Computed values

compound, space group, case, theory, remark, result
La6PdAu2, P21/c, 197Au Mössbauer parameters, r2SCAN, -, Au Mössbauer ΔEQ 2.42 mm/s; gold electric field gradient (Vzz) 20.2 ×10²¹ V/m²; ηQ(Au) 0.90
RbAgRhF6, P312, -, r2SCAN shifted to the HSE06 gap, -, refractive index at 589 nm 1.34
Ca3SnTe4, P4/mmm, conduction electrons, HSE06+SOC, -, Seebeck coefficient at 600 K and a carrier concentration of 1e+21 cm⁻³ -46 μV/K
Sr5Ag, C2/m, -, r2SCAN, -, "unscreened plasma frequency 2.14 eV; root-mean-square Fermi velocity 3.48 ×10⁵ m/s; resistivity–mean free path product (ρλ) 42.7 ×10⁻¹⁶ Ω m²; ωp,min 1.57 eV; ωp,max 2.48 eV; ρ × λ (best axis) 34.7 ×10⁻¹⁶ Ω m²"
Ti3Sn2O10, Cmm2, electrons, HSE06+SOC, -, largest ratio of power factor to scattering time at 600 K with a thermopower of at least 100 μV/K in magnitude 11 ×10¹⁰ W/(m K² s)
Ni15PdAl4, P4/mmm, -, r2SCAN+SOC, -, magnetocrystalline anisotropy K -0.040 MJ/m³; anisotropy energy E_ani -0.0061 meV per magnetic atom
B19 TiPd, Pmma, -, r2SCANh, -, formation enthalpy -0.57 eV per atom
SnSb2Te4, R-3m, -, r2SCAN+SOC, "The undoped crystal's own electrons and holes change the coefficient by 10 μV/K or more up to 10¹⁸ per cm³ at 300 K, up to 10¹⁹ at 600 K and up to 10²⁰ at 900 K, and the second set's often at heavier doping and lower temperature too. Those values hang on the gap, and on giving electrons and holes the same relaxation time. r2SCAN usually makes a gap too narrow. HSE06 gives these bands a gap of 0.12 eV", intrinsic carrier concentration ni at T = 300 K 4.1e+17 cm⁻³
K3Sr2OsO6, C2/m, -, r2SCAN, -, osmium electric field gradient (Vzz) -0.96 ×10²¹ V/m²; ηQ(Os) 0.58
Ga4TiO8, C2/m, titanium interstitial (Ti_i), r2SCAN with HSE06 band edges, further charges may be stable, luminescence band width at 300 K for capture of a hole by the defect with charge +3 0.64 eV
Y3Au2Ga7, Cmmm, 197Au Mössbauer parameters, r2SCAN, -, Au Mössbauer ΔEQ -0.58 mm/s; gold electric field gradient (Vzz) -5.09 ×10²¹ V/m²; ηQ(Au) 0.69
TiFe2Pt8, C2/m, -, r2SCAN+SOC, -, μ_orb of Fe (spins ∥ b) 0.066 μ_B; orbital moment μL of Ti for spins parallel to [0.40 0 1] 0.001 μ_B; orbital moment μL of Fe for spins parallel to [0.40 0 1] 0.078 μ_B
CuAuGa, P42/mmc, -, r2SCAN, -, magnitude of the Au quadrupole coupling constant 427 MHz; highest-frequency Au NQR line 216 MHz
LaIrSi2, R-3m, -, r2SCAN, -, iridium electric field gradient (Vzz) 21.5 ×10²¹ V/m²; ηQ(Ir) 0.00
BaSrZrSnO6, F-43m, conduction electrons, HSE06+SOC, -, (S²σ/τ)_max at T = 300 K 13 ×10¹⁰ W/(m K² s)
GdBiF6, Amm2, -, r2SCAN+SOC, -, μ_orb of Gd (spins ∥ b) 0.013 μ_B; Gd orbital moment for magnetization along the c axis 0.014 μ_B